Compound, Space group, System, Functional, Remark, Result
amorphous 2:1:1 indium-gallium-zinc oxide, -, "In atom (neighbours O at 1.99, 2.06, 2.10 and 2.24 Å; nearest metal Ga at 3.15 Å; 2.25 Å from the defect) at an O vacancy (charge +1; the missing O was bonded to 1 In, 1 Ga and 1 Zn; nearest metals Ga at 1.8 Å, In at 2.3 Å, Zn at 2.6 Å, Ga at 3.4 Å and Zn at 3.5 Å)", HSE06 on r²SCAN geometries, not checked against measurements; a learned potential made the glass; it may ionize in a larger cell; this method's Ga and In couplings were 30 to 70% too small in two measured radicals; the isotropic part lacks core polarization; this form is never the stable one in HSE06, ¹¹⁵In isotropic hyperfine coupling constant 519 MHz; principal ¹¹⁵In hyperfine coupling constant of least magnitude 491 MHz; ¹¹⁵In hyperfine coupling tensor principal component (intermediate in magnitude) 495 MHz; ¹¹⁵In A-tensor principal value (largest by absolute value) 570 MHz
"Mo(110), with half a layer of O in threefold hollows (2×1)", -, 1.12 nm² cell, RPBE//r²SCAN+rVV10, -, work function 4.89 eV
ionizing collision of an electron with a free WH₂Cl₂ molecule producing WHCl₂ + H⁺ + 2e, -, -, CCSD(T)//ωB97X-D3(BJ), not checked against measurements, 0 K thermochemical threshold energy 16.47 eV
substitutional In on the Ge site in a freestanding puckered GeSe monolayer, -, -, HSE06, not checked against measurements, formation energy when neutral (from solid In and diamond-structure Ge) 0.00 eV
the reaction SiH* → H* + Si* on Ir(111), -, -, optB88-vdW//rev-vdW-DF2, not checked against measurements, energy of reaction with all species adsorbed separately 0.03 eV
product complex of the gas-phase reaction Al(CH3CH(CH3)O)(CH3)2 + Si(OH)(OSiH3)3 → Al(OSi(OSiH3)3)(CH3)2 + CH3CH(CH3)OH, -, singlet; second reactant: a molecular model of a lone silanol; surface modeled: silica, ωB97X-D3(BJ), -, length of the Al–O bond that is cleaved in the reaction 1.96 Å; aluminum-oxygen bond order from Mayer analysis for the bond that the reaction breaks 0.51; length of the H–O bond that is cleaved in the reaction 2.69 Å; hydrogen-oxygen bond order from Mayer analysis for the bond that the reaction breaks 0.00; aluminum–oxygen distance for the bond that the reaction forms 1.77 Å; Mayer bond order of the Al–O bond formed in the reaction 0.89
Mg at the Rh Σ3 (112)[11̄0] symmetric tilt GB (fcc), -, "substituting for Rh 0.5 Å from the boundary plane, one solute atom per 0.71 nm²", r2SCAN, this method missed its lab check, energy of the segregated solute minus that of the solute on a substitutional site in bulk Rh -0.04 eV
A15 Mo₃Sn, -, -, r²SCAN with spin–orbit coupling + Boltzmann transport, the same calculation in r2SCAN missed its lab check, "phonon-limited electron mean free path at 295 K, calculated as ρλ divided by the phonon-limited resistivity 5.49 nm; current-weighted mean electron scattering length λ_mfp at 295 K 5.66 nm"
wet-etch step in which aqueous HF₂⁻ breaks the Si-Sn bond of the SiGeSn cluster model SiH₂(OH)-SnH₃, -, "3 further explicit waters, etchant at 1 mol/L, direct path with no adduct", r²SCAN-D4/SMD//B3LYP-D4, "this method missed its lab check; in ωB97M-V/SMD it lies below a neighboring minimum, so is no barrier from that side", Gibbs energy ΔG of transition state 3 (hydrogen transfer step) with respect to infinitely separated reactants at 25 °C -23.3 kJ/mol
a-Al₂O₃ surface covered with fluorine at 7.2 atoms/nm², -, "reaction SiMe3(NMe2) → SiMe3* + NMe2* (SiMe3(NMe2) = (dimethylamino)trimethylsilane), 1.11 nm² cell", rev-vdW-DF2//r²SCAN+rVV10, "not checked against measurements; a product has no bond to the surface, and might desorb; one patch of a glass that a learned potential made; the slab has a lower form", "reaction energy to the adsorbed products, relative to the separated reactants -0.77 eV"
an isolated pair of neutral Cs and Tl atoms, -, "lowest electronic state found, relative to the separate atoms", scalar-relativistic PBE0, not checked against measurements, interatomic potential energy U(r) at r = 0.9 Å 601.2 eV; interatomic potential energy U(r) at r = 1 Å 382.5 eV; interatomic potential energy U(r) at r = 1.1 Å 247.4 eV
SiH2N(C(CH3)(NCH(CH3)2))(CH(CH3)2) adsorbed on Co/Si-terminated CoSi(100), -, -, optB88-vdW//rev-vdW-DF2, the same calculation in rev-vdW-DF2 missed its lab check, "formation energy relative to CH₄(g), NH₃(g), SiH₄(g) and H₂(g) 3.86 eV"
gas-phase dissociation RuCpEt(CO)2⁻ → RuCp(CO)2⁻ + C2H5, -, -, ωB97M-V//ωB97X-D3(BJ), not checked against measurements, fragmentation energy at 0 K 0.57 eV
the gas-phase dissociation MgCl(OEt) → Mg(OEt) + Cl, -, -, r²SCAN-D4//ωB97X-D3(BJ), not checked against measurements, ΔE_diss(0 K) 4.72 eV
wurtzite CdS, P63mc, interstitial Si, r²SCAN+rVV10, the spin is unsure; a lower state may be missing; the guest may have taken a host atom's site, number of unpaired electrons in the +4 charge state 0.0
Ga-Zn-O in the amorphous phase (Ga:Zn at. ratio 1:2), -, "O atom (bonded to 1 Ga and 3 Zn; 3.38 Å from the defect) at interstitial H (charge -1; as a hydroxyl; nearest metals Ga at 2.3 Å, Zn at 2.3 Å, Zn at 2.4 Å, Zn at 2.6 Å and Zn at 2.7 Å)", r2SCAN, "not checked against measurements; a learned potential made the glass; metals trap two of the electrons, and in HSE06 such forms are almost never as stable as charge +1; includes a lasting rearrangement of the glass; without the cell's charged background, about 0.2 eV higher per unit of positive charge; with the core hole its sign may differ", "O 1s binding energy shift without final-state effects, relative to the O average in the defect-free film 0.31 eV; defect-induced initial-state shift in the O 1s binding energy of the same atom -0.14 eV"
self-trapped holes (a peroxide at charge +2) in amorphous In-Ga-Zn oxide (In:Ga:Zn = 1:1:2), -, -, HISS, "a learned potential made the glass; not checked against measurements, and a related check on crystals missed", "standard deviation of the transition level ε(+2/0) over sites at the valence band maximum 0.11 eV; inter-site SD of the +2/0 charge transition level (CTL) with respect to E_VBM, for sites at the top of the VB 0.09 eV"
reaction of adsorbed TiF₂ with adsorbed H to form adsorbed TiF and adsorbed HF on the Si-terminated (111) surface of TiSi₂ in the C54 structure, -, -, rev-vdW-DF2, "the saddle is only one stage's, and another may be higher; DFT didn't follow the whole path", "stretched Ti-F bond length in the TS geometry (bond breaking) 2.06 Å; F-H bond length in the transition state (forming bond) 1.19 Å; TS imaginary mode frequency with a frozen slab (absolute value) 1010 cm⁻¹; Q_ads^TS (Bader, net) 0.49 e; zero-point energy correction to the forward activation energy -0.08 eV"
bare beta-Ga₂O₃(010), -, "reaction Ga* + 3 HCl(g) + TMEDA(g) → Ga vacancy holding 3 H + GaCl3(TMEDA)(g) (TMEDA = tetramethylethylenediamine) at a top Ga atom (originally bonded to 3 O), 1.37 nm² cell", r²SCAN+rVV10, "not checked against measurements; the surface is metastable, as it has a lower form", "overall reaction energy, normalized per atom removed -5.62 eV"
gaseous Hf(vinyl)4, -, name: tetravinylhafnium, binary-encounter-Bethe (BEB) theory on Hartree-Fock orbitals with an ωB97M-V threshold, not checked against measurements; Hartree-Fock's electronic state may differ from DFT's, 10 eV total electron ionisation (EI) cross-section 0.197 Å²; 12 eV total electron ionisation (EI) cross-section 1.70 Å²; 15 eV total electron ionisation (EI) cross-section 4.69 Å²; 20 eV total electron ionisation (EI) cross-section 9.82 Å²; 30 eV total electron ionisation (EI) cross-section 17.2 Å²; 50 eV total electron ionisation (EI) cross-section 23.0 Å²
gaseous MoO2Cl(NH2), -, name: amidochlorodioxomolybdenum, binary-encounter-Bethe (BEB) theory on Hartree-Fock orbitals with an ωB97M-V threshold, not checked against measurements; Hartree-Fock's electronic state may differ from DFT's, 12 eV total electron ionisation (EI) cross-section 0.0961 Å²; 15 eV total electron ionisation (EI) cross-section 0.753 Å²; 20 eV total electron ionisation (EI) cross-section 2.97 Å²; 30 eV total electron ionisation (EI) cross-section 6.59 Å²; 50 eV total electron ionisation (EI) cross-section 9.97 Å²; 70 eV total electron ionisation (EI) cross-section 11.0 Å²
otherwise H-covered Si(001)-(2×1) with SB steps (nonrebonded), -, "reaction Si2H5* + H* → SiH2* + SiH4(g) (elimination from an adsorbed fragment; the group's SiH3 leaves with the other site's H) at two neighbouring atoms of a step's edge (Si-Si2H5 and Si-H), 4.73 nm² cell", transition-state theory on rev-vdW-DF2//r²SCAN+rVV10, not checked against measurements, common logarithm of the reaction rate constant over the barrier (s⁻¹) at T = 400 °C -5.4; common logarithm of the reaction rate constant over the barrier (s⁻¹) at T = 600 °C -1.1; common logarithm of the reaction rate constant over the barrier (s⁻¹) at T = 800 °C 1.6; common logarithm of the reaction rate constant over the barrier (s⁻¹) at T = 1000 °C 3.4
C dangling bond back-bonded to three Si atoms near the interface of SiO₂ on the polar faces of 4H-SiC (model 4), -, "0.8 Å into the 4H-SiC from interface 2, the C face, (000-1), of 4H-SiC against SiO2, total charge 0, reaction: C• + H2 → C-H + H", HSE06 + transition-state theory with a kT/h prefactor, one path at one site in one model; this method missed its lab check, "base-10 logarithm of the zero-point-corrected forward rate in s⁻¹ at 125 °C 9.6; base-10 logarithm of the zero-point-corrected forward rate in s⁻¹ at 400 °C 11.2; log10 of the reverse-reaction rate per second with zero-point vibrational energy correction, 125 °C 9.5; log10 of the reverse-reaction rate per second with zero-point vibrational energy correction, 400 °C 11.1"
SiH(CH₃)₃···BH₂CH₃ product complex formed by gas-phase ligand exchange between Si(CH₃)₄ and BH₃, -, singlet, ωB97X-D3(BJ), -, "S_rel (298 K, 1 bar, separated reactants as zero) -118.4 J/(mol K); length of the extra silicon-boron bond connecting the two reaction partners 2.28 Å; Mayer bond order (MBO) of the additional Si–B bond linking the reactants 0.30; length of the extra silicon-hydrogen bond connecting the two reaction partners 2.08 Å; Mayer bond order (MBO) of the additional Si–H bond linking the reactants 0.20; Hirshfeld charge of the first reactant fragment 0.15 e"